Simulation summary

Task: estimate the r2SCAN ΔSCF on r2SCAN+rVV10 geometries result for a Br atom (in Br2Ge; bonded to Ge, and to 3 Cu of the surface; one of 2 alike) of reacted GeBr4 (split into Br2Ge (on Cu) and 2 × Br (on Cu)) on bare (111)-oriented copper surface (θ = 1.14 nm⁻²) (remark: not checked against measurements; other products may be lower).
Answer: core-level Br 3d5/2 binding-energy shift (relative to Br bonded to Ge in gaseous GeBr4, after adding the adsorbate-free surface's work function) -2.65 eV, initial-state part of the Br 3d5/2 shift (relative to Br bonded to Ge in gaseous GeBr4, after adding the adsorbate-free surface's work function) 0.20 eV and final-state (screening) part of the Br 3d5/2 shift (relative to Br bonded to Ge in gaseous GeBr4, after adding the adsorbate-free surface's work function) -2.85 eV

Q: What does HSE06 ΔSCF on r2SCAN+rVV10 geometries give for a Br atom (bonded to Hf; one of 4 alike) of intact adsorbed HfBr4 on Si(100)-(2×1) with every dimer capped by one OH and one H, the OH groups aligned on one side of the row (θ = 0.85 nm⁻²) (remark: not checked against measurements)?
A: The core-level Br 3d5/2 binding-energy shift (relative to Br bonded to Hf in gaseous HfBr4) is -2.13 eV.

Task: estimate the RPBE ΔSCF on r2SCAN+rVV10 geometries result for a Br atom (bonded to 3 W of the surface) of reacted HBr (split into Br (on W) and H (on W)) on bare (110)-oriented tungsten surface (θ = 0.88 nm⁻²) (remark: not checked against measurements; other products may be lower).
Answer: core-level Br 3d5/2 binding-energy shift (relative to Br bonded to H in gaseous HBr, after adding the adsorbate-free surface's work function) -2.74 eV

Q: What does PBEsol ΔSCF on r2SCAN+rVV10 geometries give for a Br atom (bonded to Zr; accepting 2 H bonds from O; one of 4 alike) of intact adsorbed ZrBr4 on hydroxylated (0001) surface of α-Al2O3 with a bridging OH density of 15.3 nm⁻² (θ = 0.73 nm⁻²) (remark: not checked against measurements)?
A: The core-level Br 3d5/2 binding-energy shift (relative to Br bonded to Zr in gaseous ZrBr4) is -3.60 eV.

Task: estimate the r2SCAN ΔSCF on r2SCAN+rVV10 geometries result for a Br atom (in Br3Hf; bonded to Hf; accepting an H bond from N; one of 2 alike) of reacted HfBr4 (split into Br3Hf (on N) and Br (on Si)) on amorphous Si3N4 with NH2 and NH surface densities of 4.3 and 4.3 nm⁻², respectively (θ = 0.86 nm⁻²) (remark: not checked against measurements; one small patch, and a learned potential made the glass; the surface is metastable, as it has a lower form; other products may be lower).
Answer: core-level Br 3d5/2 binding-energy shift (relative to Br bonded to Hf in gaseous HfBr4) -2.83 eV, initial-state part of the Br 3d5/2 shift (relative to Br bonded to Hf in gaseous HfBr4) -1.82 eV and final-state (screening) part of the Br 3d5/2 shift (relative to Br bonded to Hf in gaseous HfBr4) -1.01 eV

Task: estimate the r2SCAN ΔSCF on r2SCAN+rVV10 geometries result for a Br atom (bonded to Hf of the surface; accepting an H bond from N, accepting 2 H bonds from O) of reacted HBr (split into Br (on Hf) and H (on O)) on HfO2(001) (monoclinic, aminated, 3.8 bridging NH2 + 3.8 bridging OH per nm²) (θ = 0.95 nm⁻²) (remark: not checked against measurements; the surface is metastable, as it has a lower form; other products may be lower).
Answer: core-level Br 3d5/2 binding-energy shift (relative to Br bonded to H in gaseous HBr) -4.52 eV, initial-state part of the Br 3d5/2 shift (relative to Br bonded to H in gaseous HBr) -2.21 eV and final-state (screening) part of the Br 3d5/2 shift (relative to Br bonded to H in gaseous HBr) -2.31 eV

Q: What does RPBE ΔSCF on r2SCAN+rVV10 geometries give for a Br atom (bonded to Hf, and to Ti of the surface; one of 4 alike) of intact adsorbed HfBr4 on pristine TiN (100) facet (θ = 0.86 nm⁻²) (remark: not checked against measurements)?
A: The core-level Br 3d5/2 binding-energy shift (relative to Br bonded to Hf in gaseous HfBr4, after adding the adsorbate-free surface's work function) is -3.56 eV.

Task: estimate the PBEsol ΔSCF on r2SCAN+rVV10 geometries result for a Br atom (bonded to 3 Ru of the surface) of reacted Br2 (split into 2 × Br (on Ru)) on Ru(0001)-(1×1)-H with H in all fcc hollows (θ = 0.99 nm⁻²) (remark: not checked against measurements; other products may be lower).
Answer: core-level Br 3d5/2 binding-energy shift (relative to Br bonded to Br in gaseous Br2, after adding the adsorbate-free surface's work function) -3.29 eV

Task: estimate the r2SCAN ΔSCF on r2SCAN+rVV10 geometries result for a Br atom (bonded to 3 Rh of the surface; one of 2 alike) of reacted Br2 (split into 2 × Br (on Rh)) on bare (111)-oriented rhodium surface (θ = 1.01 nm⁻²) (remark: not checked against measurements; other products may be lower).
Answer: core-level Br 3d5/2 binding-energy shift (relative to Br bonded to Br in gaseous Br2, after adding the adsorbate-free surface's work function) -3.30 eV, initial-state part of the Br 3d5/2 shift (relative to Br bonded to Br in gaseous Br2, after adding the adsorbate-free surface's work function) 0.25 eV and final-state (screening) part of the Br 3d5/2 shift (relative to Br bonded to Br in gaseous Br2, after adding the adsorbate-free surface's work function) -3.55 eV

Task: estimate the r2SCAN ΔSCF on r2SCAN+rVV10 geometries result for a Br atom (bonded to 2 Zn of the surface; accepting an H bond from O) of reacted HBr (split into Br (on Zn) and H (on O)) on hydroxylated wurtzite ZnO(0001) with a bridging OH density of 5.6 × 10¹⁴ cm⁻² (θ = 0.92 nm⁻²) (remark: not checked against measurements; the slab has an unscreened polarization field; other products may be lower).
Answer: core-level Br 3d5/2 binding-energy shift (relative to Br bonded to H in gaseous HBr) -5.05 eV, initial-state part of the Br 3d5/2 shift (relative to Br bonded to H in gaseous HBr) -2.44 eV and final-state (screening) part of the Br 3d5/2 shift (relative to Br bonded to H in gaseous HBr) -2.61 eV

Task: estimate the r2SCAN ΔSCF on r2SCAN+rVV10 geometries result for a Br atom (bonded to 3 Mo of the surface) of reacted HBr (split into Br (on Mo) and H (on Mo)) on bare Mo(110) (coverage 0.89 per nm²) (remark: not checked against measurements; other products may be lower).
Answer: core-level Br 3d5/2 binding-energy shift (relative to Br bonded to H in gaseous HBr, after adding the adsorbate-free surface's work function) -3.03 eV, initial-state part of the Br 3d5/2 shift (relative to Br bonded to H in gaseous HBr, after adding the adsorbate-free surface's work function) 0.93 eV and final-state (screening) part of the Br 3d5/2 shift (relative to Br bonded to H in gaseous HBr, after adding the adsorbate-free surface's work function) -3.96 eV

Q: What does r2SCAN ΔSCF on r2SCAN+rVV10 geometries give for a Br atom (bonded to 2 Ni and Al of the surface) of reacted SiBr4 (split into Br3Si (on Al and Ni) and Br (on Al and Ni)) on pristine NiAl (110) facet (θ = 1.08 nm⁻²) (remark: not checked against measurements; other products may be lower)?
A: The core-level Br 3d5/2 binding-energy shift (relative to Br bonded to Si in gaseous SiBr4, after adding the adsorbate-free surface's work function) is -2.44 eV, the initial-state part of the Br 3d5/2 shift (relative to Br bonded to Si in gaseous SiBr4, after adding the adsorbate-free surface's work function) is 0.52 eV and the final-state (screening) part of the Br 3d5/2 shift (relative to Br bonded to Si in gaseous SiBr4, after adding the adsorbate-free surface's work function) is -2.96 eV.

Task: estimate the RPBE ΔSCF on r2SCAN+rVV10 geometries result for a Br atom (bonded to Ir of the surface; one of 2 alike) of reacted Br2 (split into 2 × Br (on Ir)) on p(2×2)-O/Ir(111) (0.25 ML, fcc hollow) (θ = 0.98 nm⁻²) (remark: not checked against measurements; other products may be lower).
Answer: core-level Br 3d5/2 binding-energy shift (relative to Br bonded to Br in gaseous Br2, after adding the adsorbate-free surface's work function) -4.42 eV

Task: estimate the r2SCAN ΔSCF on r2SCAN+rVV10 geometries result for a Br atom (bonded to In of the surface) of reacted HBr (split into Br (on In) and H (on P)) on pristine InP (110) facet (θ = 0.68 nm⁻²) (remark: not checked against measurements; other products may be lower).
Answer: core-level Br 3d5/2 binding-energy shift (relative to Br bonded to H in gaseous HBr) -4.49 eV, initial-state part of the Br 3d5/2 shift (relative to Br bonded to H in gaseous HBr) -1.54 eV and final-state (screening) part of the Br 3d5/2 shift (relative to Br bonded to H in gaseous HBr) -2.95 eV

Q: What does r2SCAN ΔSCF on r2SCAN+rVV10 geometries give for a Br atom (in Br3Ti; bonded to Ti, and to Ru of the surface; one of 3 alike) of reacted TiBr4 (split into Br3Ti (on Al and Ru) and Br (on Ru)) on pristine RuAl (110) facet (θ = 1.00 nm⁻²) (remark: not checked against measurements; other products may be lower)?
A: The core-level Br 3d5/2 binding-energy shift (relative to Br bonded to Ti in gaseous TiBr4, after adding the adsorbate-free surface's work function) is -2.20 eV, the initial-state part of the Br 3d5/2 shift (relative to Br bonded to Ti in gaseous TiBr4, after adding the adsorbate-free surface's work function) is -0.02 eV and the final-state (screening) part of the Br 3d5/2 shift (relative to Br bonded to Ti in gaseous TiBr4, after adding the adsorbate-free surface's work function) is -2.18 eV.

Task: estimate the PBEsol ΔSCF on r2SCAN+rVV10 geometries result for a Br atom (bonded to Si of the surface; one of 2 alike) of reacted Br2 (split into 2 × Br (on Si)) on clean NiSi(010) surface (indexed in Pnma with b as the shortest axis) (θ = 0.89 nm⁻²) (remark: not checked against measurements; the thin slab distorts; the surface is metastable, as it has a lower form; other products may be lower).
Answer: core-level Br 3d5/2 binding-energy shift (relative to Br bonded to Br in gaseous Br2, after adding the adsorbate-free surface's work function) -3.91 eV

Task: estimate the r2SCAN ΔSCF on r2SCAN+rVV10 geometries result for a Br atom (bonded to 3 Co of the surface) of reacted HBr (split into Br (on Co) and H (on Co)) on bare Co(0001) (coverage 1.19 per nm²) (remark: not checked against measurements; other products may be lower).
Answer: core-level Br 3d5/2 binding-energy shift (relative to Br bonded to H in gaseous HBr, after adding the adsorbate-free surface's work function) -3.32 eV, initial-state part of the Br 3d5/2 shift (relative to Br bonded to H in gaseous HBr, after adding the adsorbate-free surface's work function) 0.65 eV and final-state (screening) part of the Br 3d5/2 shift (relative to Br bonded to H in gaseous HBr, after adding the adsorbate-free surface's work function) -3.97 eV

Task: estimate the r2SCAN ΔSCF on r2SCAN+rVV10 geometries result for a Br atom (bonded to Ti; one of 4 alike) of intact adsorbed TiBr4 on low-cristobalite SiO2 (101) facet terminated by single silanols at 4.9/nm² (θ = 0.61 nm⁻²) (remark: not checked against measurements).
Answer: core-level Br 3d5/2 binding-energy shift (relative to Br bonded to Ti in gaseous TiBr4) -1.13 eV, initial-state part of the Br 3d5/2 shift (relative to Br bonded to Ti in gaseous TiBr4) -0.44 eV and final-state (screening) part of the Br 3d5/2 shift (relative to Br bonded to Ti in gaseous TiBr4) -0.69 eV

Task: estimate the RPBE ΔSCF on r2SCAN+rVV10 geometries result for a Br atom (bonded to Si and Co of the surface) of adsorbed atomic Br on bare CoSi2(111) slab whose topmost trilayer is Si–Co–Si (θ = 0.91 nm⁻²) (remark: not checked against measurements).
Answer: core-level Br 3d5/2 binding-energy shift (relative to Br bonded to H in gaseous HBr, after adding the adsorbate-free surface's work function) -3.25 eV